1. O/Ru(101̄0) with 2.2 O atoms nm⁻² adsorbed on the originally clean surface, removal of one surface atom as Ru(g), in-plane supercell area: 0.92 nm2: r2SCAN+rVV10 (remark: not checked against measurements; an upper bound; r2SCAN+rVV10's magnetism here may be an artefact) removal energy (at the easiest site found, with any ligands taken from the surface) 7.89 eV